Within r2SCAN+rVV10, the band of the Si-O stretch of OH bonded to Si (mixed with the bend of OH bonded to Si; motion of the slab's own bonds; the lower in wavenumber of 2 such; one mode per cell) at the reacting site after the step O-H* + Hf(MeCp)2Me(OMe) → O-Hf(MeCp)Me(OMe)* + MeCpH on α-cristobalite SiO2(101) slab bearing 4.9 single silanols (≡Si-OH) per square nanometer of surface (A_cell = 1.6 nm²) (remark: the product may have lower forms) is found to have a ⟨d⟩ of the stretching bonds of 1.628 Å, a Cartesian interatomic force constant along the bond of 26.3 eV/Å² and a contribution of the assigned motion to the band of 54 %.
The band of the Si-H stretch of SiH bonded to four Si (one mode per cell) at the reacting site before the step H* + H* → H2(g) (at an adatom and the nearest rest atom (Si-H and Ge-H)) on otherwise clean Si(111)-2×2 with adatoms (A_cell = 1.5 nm²) was studied in GGA-PBEsol, where its ⟨d⟩ of the stretching bonds equals 1.513 Å.
Within rev-vdW-DF2, the band of the In-O stretch of O bonded to Ga, In and Sn (mixed with the Sn-O stretch of O bonded to Ga, In and Sn; one mode per cell) at the reacting site before the step O-SnMe3* + H2O → O-SnMe2(OH)* + CH4 (earlier: SnMe4 binds at O-H and loses Me as CH4) on amorphous InGaZnO4 with 6.9 OH/nm² (A_cell = 1.2 nm²) (remark: one small patch, and a learned potential made the glass) is found to have a ⟨d⟩ of the stretching bonds of 2.167 Å.
Within rev-vdW-DF2, the band of the Si-N stretch of NH bonded to two Si (mixed with the Si-F stretch of F bonded to Si; one mode per cell) on amorphous Si3N4 with 4.3 F and 4.3 NH per nm² (1.2 nm² cell) (remark: one small patch, and a learned potential made the glass) is found to have a ⟨d⟩ of the stretching bonds of 1.700 Å.